DFT results

With r2SCAN, we obtain for NiRh5In6 in P2/m a second-order elastic constant C11 of 265 GPa, a second-order elastic constant C12 of 127 GPa, a second-order elastic constant C13 of 98.9 GPa, a second-order elastic constant C22 of 245 GPa, a second-order elastic constant C23 of 123 GPa and a second-order elastic constant C33 of 269 GPa. Calculations on Sr2Pd7 in R-3m, no. 166 with r2SCAN yield a saturation magnetisation μ_0M_s of 0.028 T and a spin polarization P at the Fermi energy of 11 %.